Simulation summary

Co$_{2}$Ni$_{2}$GeSi$_{3}$ (space group Pm), -4.5% biaxial strain in the (100) plane / GGA-PBE / computed band gap: 0.00 eV
Al$_{3}$B$_{5}$N$_{8}$ (space group Pmm2), at 3 GPa / LDA (remark: doubtful) / harmonic mean of the directional hole effective masses: 1.236 mₑ
C14 HfAl2 (space group P63/mmc), +3% biaxial strain in the (0001) plane / r²SCAN (remark: doubtful) / strain energy: 25.70 meV per atom
HfPtSi4 (space group Amm2), at 4 GPa / GGA-PBE / DOS within ~0.2 eV of E$_{F}$: 0.464 states/eV per atom